DFT results

SCAN predicts that AlIn₅P₆ (#115) has a formation enthalpy of -0.39 eV atom⁻¹.